Calculated properties

According to transition-state theory on rev-vdW-DF2//r2SCAN+rVV10 (no better than guessing on published processes), the initial uptake of HfCl4 after the inhibitor 1,2,4-triazole (100 Pa; a full layer wherever it stays) on bare copper(111) versus amorphous SiO$_{2}$, OH coverage 4.1 nm⁻² (precursor pressure at the surface 10 Pa) (remark: this method missed its lab check on sticking probabilities; first steps on ideal surfaces, not a film's selectivity; one patch of a glass that a learned potential made; the limits are for a further step that takes 1 s or no time; the slab has a lower form; this approach missed its lab check on selectivity; uptake on Cu(111) is rough) has a log10 uptake-rate ratio, Cu(111) over SiO$_{2}$, at 250 °C (lower bound) of -0.7, a log10 uptake-rate ratio, Cu(111) over SiO$_{2}$, at 350 °C (lower bound) of -2.5, an upper bound on log10 of the uptake-rate ratio, Cu(111) to SiO$_{2}$, at 250 °C of 0.4 and an upper bound on log10 of the uptake-rate ratio, Cu(111) to SiO$_{2}$, at 350 °C of 1.0.